formula, symmetry, functional, mean atomic volume [Å^3/atom]
Ti3Ta2Re4Pd, P4/mmm, r²SCAN, 15.6
SnCN2, R-3m, r2SCAN+rVV10, 16.0
Ba8IrV15O40(SeO3)8, Pm, r²SCAN, 14.0
AuZn16Ge8Si8As31, P1, r2SCANh, 21.9
KPdTe, P4/nmm, r2SCAN+rVV10, 27.6
ScHfCu2As3, R3m, r²SCAN, 17.9
Th2CBr, R-3m, r2SCAN+rVV10, 23.0
NaLiSn2N2, Pm, r2SCAN+rVV10, 16.4